As-site Si (site 2 of 6) in monoclinic ordered Ga₀.₅Al₀.₅As (space group Cm, monoclinic) (16.7% Si doping) was studied in GGA-PBE, where its lattice parameter a equals 18.10 Å, its unit cell dimension b equals 4.038 Å, its lattice constant c equals 7.972 Å, its average bond length at the dopant site (4 nearest neighbors) equals 2.471 Å and its per-atom volume change ΔV/V_0 equals -0.473 %.
trigonal ordered Ga₀.₅Al₀.₅N(11-20) (space group P3m1, trigonal) (4.8 Å thin film) was studied in HSE06@PBE, where its EA equals 3.6 eV.
A neutral P-on-In antisite in CuPt-ordered InAlP2 (space group R3m) (28-atom cell) was studied in GGA-PBEsol, where its mean radial shift ⟨Δr⟩ of the defect's first neighbours (negative if inward) equals -0.097 Å and its maximum change in position of a host atom equals 0.229 Å.
trigonal TiSSe (space group P3m1, trigonal) was studied in DFT-LDA, where its E_f equals -1.4 eV per atom.
rhombohedral InSbSeTe₂ (space group R3m, rhombohedral) was studied in PBE+D3(BJ), where its E_f equals -0.3 eV per atom.
A sheet of SnCuO2 (space group P4mm) (4 layers) was studied in r2SCAN+D3(BJ), where its density of states N(E) averaged over approximately E_F ± 0.2 eV equals 0.223 states/eV per atom.
Within rVV10, a 2D slab of trigonal PbBr₂ (space group P3m1, trigonal) (1 layer thick) is found to have an energy of cleavage of 0.2 J/m2.
orthorhombic PtPdSi₂ (space group Pmn2₁, orthorhombic) was studied in GGA-PBEsol, where its volume equals 15 Å³ per atom.